formula	system	theory	remark	segregation energy from the same sort of site in bulk NiAl (negative if bound) (most stable site) [eV]
CsCl-type NiAl Σ3 (112)[1-10] symmetric tilt boundary with Mo replacing Ni	1.24 solute atoms/nm²	RPBE	not checked against measurements	-0.40